DFT results

With DFT-PBEsol, we obtain for Ga2Si2O7 [#12] a mean distance from the Ga site to its 6 nearest neighbours of 2.010 Å.